First-principles data

Formula & Symmetry & System & Method & Remark & Result \\
\hline
MnSnF₆ & R-3 & - & r2SCAN+rVV10 & not the ground state & magnetization M 0.6 μB per atom \\
LiBiS2 & R-3m & -0.75% biaxial strain in the (0001) plane & DFT-LDA & - & strain energy Es 0.927 meV per atom; average of the two in-plane principal stresses (tension taken as positive) -0.870 GPa \\
CaPbSe₂ & P4/mmm & - & DFT-LDA & - & formation energy per atom -1.3 eV per atom \\
BaSnWO6 & P312 & - & DFT (r2SCAN) & - & hole effective mass (harmonic mean over directions) 2.013 m0 \\
TiRuGe & P6₃/mmc & - & PET-OMAD-S (machine-learned potential) & without LO-TO splitting & highest Γ-point phonon frequency 313 1/cm \\
Ca2RhAuN & P4/mmm & - & PET-OMat-S (machine-learned potential) & - & V/N 19 Å³ per atom \\
Au₃N & Pm-3m & - & HISS & - & me* 0.19 m0 \\
NaBr₃ & P-1 & - & optB86b-vdW & doubtful & me* 0.42 m0 \\
MgPb₂S₂Se & Immm & - & SevenNet-l3i5 (machine-learned potential) & without LO-TO splitting & highest Γ-point phonon frequency 206 1/cm \\
SrAl₂Po₄ & I422 & - & PET-MAD-S 1.6 (machine-learned potential) & - & V/N 36 Å³ per atom \\
MnRuBi₄ & P2/m & - & MACE-MPA-0 (machine-learned potential) & not the ground state & bulk elastic modulus 58 GPa \\
BaCu₂Al & C2/m & - & rMS-RPBEl & doubtful: the k-mesh, or the interpolation on it, may be too coarse & DOS within ~0.4 eV of EF 0.604 states/eV per atom \\